DFT results

Within HSE06 hybrid DFT, monoclinic Ge1 N1 Pt1 Sr2 [P2<sub>1</sub>/m] is found to have a theoretical energy band gap of 0.00 eV.

Within r2SCAN meta-GGA, tetragonal P1 Sc4 Se3 [I4/mmm] is found to have an imaginary part of the dielectric constant due to interband transitions at 0.5 eV of 28, an imaginary part of the dielectric constant due to interband transitions at 0.75 eV of 32, an imaginary part of the dielectric constant due to interband transitions at 1 eV of 10, an imaginary part of the dielectric constant due to interband transitions at 1.25 eV of 4.3, an imaginary part of the dielectric constant due to interband transitions at 1.5 eV of 3.2 and an imaginary part of the dielectric constant due to interband transitions at 2 eV of 2.3.